Computed values

r2SCAN predicts that bromine trapped by the silicon vacancy in NiSi (Pnma) (remark: not checked against measurements; the small cell strains the interstitial, raising its energy) has a log10 of the vacancy-to-host-atom ratio at which half of the bromine is trapped at 100 °C of -54.0, a log10 of the vacancy-to-host-atom ratio at which half of the bromine is trapped at 400 °C of -30.0 and a log10 of the vacancy-to-host-atom ratio at which half of the bromine is trapped at 800 °C of -18.9.